DFT results

| Formula | Symmetry | Case | Method | Remark | ΔE_sub [eV] |
|---|---|---|---|---|---|
| trigonal Ge2As2Te5 | P-3m1 | Sb substituting for As (Sb_As), 1 in 8 | DFT-HSE06 | doubtful: it includes the strain energy of another functional's geometry | -0.3 |
| tetragonal platinum monosulfide (PtS) | P42/m | Zr substituting for Pt (Zr_Pt) (site 1 of 3), 1 in 16 | DFT (LDA) | doubtful: it includes the strain energy of another functional's geometry | -1.8 |
| orthorhombic CuHgSeBr | Pmma | In substituting for Hg (In_Hg) (site 2 of 2), 1 in 8 | DFT-r2SCAN | - | 0.2 |
| rhombohedral MgMnIn4Se8 (magnesium manganese indium selenide) | R3m | S substituting for Se (S_Se) (next to 3 In and 1 Mg), 1 in 16 | SevenNet-l3i5 (machine-learned potential) | not the ground state | -0.1 |
| ZrAuCu | P-6m2 | Li substituting for Cu, 1 in 12 | DFT-HSE06 | doubtful: it includes the strain energy of another functional's geometry | 0.1 |
| rhombohedral In3GaAsSb3 | R3m | Cd substituting for In (Cd_In) (next to 3 As and 1 Sb), 1 in 12 | DFT (LDA) | doubtful: it includes the strain energy of another functional's geometry | 0.4 |
| Pd3Cu3In2 | Pmmm | Pt substituting for Pd (site 2 of 3), 1 in 12 | r2SCAN+SOC | doubtful: it includes the strain energy of another functional's geometry | -0.1 |
| Cd5Hg3Se4Te4 | Pm | P substituting for Te (site 1 of 4), 1 in 8 | r2SCAN+rVV10 | - | 1.6 |
| orthorhombic CdHg3Te4 (cadmium mercury telluride) | Amm2 | Bi substituting for Hg (Bi_Hg) (site 1 of 2), 1 in 12 | PET-MAD-S 1.6 (machine-learned potential) | - | 0.5 |
| triclinic Y2C3N6 | P-1 | Au substituting for Y (Au_Y), 1 in 6 | DFT-r2SCAN | - | 10.1 |
| tetragonal intermetallic TiVAl2 | P4/mmm | Nb substituting for Ti (Nb_Ti), 1 in 9 | r2SCAN+D3(BJ)-ATM | - | 0.2 |
| hexagonal Y2PtSi3 (yttrium platinum silicide) | P6/mmm | Ni substituting for Pt (Ni_Pt), 1 in 4 | DFT-HSE06 | doubtful: it includes the strain energy of another functional's geometry | 1.3 |
| MgLaYAl | F-43m | Ce substituting for La, 1 in 8 | MACE-MPA-0 (machine-learned potential) | - | 0.3 |
| monoclinic GaAl3N4 (gallium aluminum nitride) | Cc | O substituting for N (O_N) (site 4 of 4), 1 in 16 | DFT-HSE06 | doubtful: it includes the strain energy of another functional's geometry | -0.3 |
| TaSe2 | P-6m2 | P substituting for Se (site 1 of 4), 1 in 24 | HSE06+D3(BJ) | doubtful: it includes the strain energy of another functional's geometry | 1.6 |
| monoclinic ZrNbSn2S8 (zirconium niobium tin sulfide) | Pm | In substituting for Sn (In_Sn) (site 2 of 2), 1 in 8 | mBEEF | doubtful: it includes the strain energy of another functional's geometry | -0.3 |
| Sc6RuP2 | P31m | Ti substituting for Sc (11-fold site), 1 in 18 | DFT-HSE06 | - | 0.2 |
| Nb3VGa2C2 | P3m1 | Ge substituting for Ga (next to 6 Ga, 3 Nb and 3 V), 1 in 8 | DFT-PBEsol | - | -0.1 |
| hexagonal LaPdSi (lanthanum palladium silicide) | P63/mmc | Sn substituting for Si (Sn_Si), 1 in 8 | DFT-PBEsol | - | 0.3 |
| hexagonal BaNbO3 (barium niobium oxide) | P63/mmc | Sb substituting for Nb (Sb_Nb), 1 in 8 | DFT-HSE06 | doubtful: it includes the strain energy of another functional's geometry | 4.5 |
| tetragonal intermetallic TiAuAl | I4mm | Pb substituting for Al (Pb_Al), 1 in 9 | DFT-HSE06 | - | 1.8 |
| monoclinic intermetallic Sc3Au2Ga4 | C2/m | Ge substituting for Ga (Ge_Ga) (next to 1 Au and 2 Ga), 1 in 16 | SevenNet-l3i5 (machine-learned potential) | - | 0.0 |
| B2 ruthenium aluminide | - | Sc substituting for Ru (Sc_Ru), 1 in 16 | rVV10 | doubtful: it includes the strain energy of another functional's geometry | 0.3 |
| Ga4Al4Te3Se5 | P3m1 | As substituting for Te (site 1 of 3), 1 in 9 | r2SCAN+rVV10 | doubtful: it includes the strain energy of another functional's geometry | 1.0 |
| orthorhombic Ba2Cu4AsSb3 | C222 | Cd substituting for Sb (Cd_Sb) (4-fold site), 1 in 9 | DFT-r2SCAN | - | 0.6 |
| Sc3S4 | P-1 | O substituting for S (5-fold site), 1 in 16 | MACE-MPA-0 (machine-learned potential) | - | -1.5 |
| Pt5Pd3 | R-3m | Ni substituting for Pd, 1 in 12 | DFT-PBEsol | - | 0.0 |
| monoclinic intermetallic Pt7Ag5 | Cm | Fe substituting for Pt (Fe_Pt) (site 5 of 7), 1 in 21 | DFT-r2SCAN | - | -0.4 |
| rhombohedral cadmium cyanamide (CdCN2) | R-3m | Hf substituting for Cd (Hf_Cd), 1 in 8 | r2SCAN+rVV10 | doubtful: it includes the strain energy of another functional's geometry | -1.3 |
| tetragonal Ag2ZnGeSe4 | I-4 | As substituting for Se (As_Se), 1 in 16 | DFT-r2SCAN | - | 1.4 |
| trigonal TaWSSe3 | P3m1 | Ga substituting for W (Ga_W) (next to 6 Se), 1 in 6 | rVV10 | - | 3.1 |
| zircon-type BVO | - | Cd substituting for vanadium (Cd_V), 1 in 6 | DFT-PBEsol | - | 9.8 |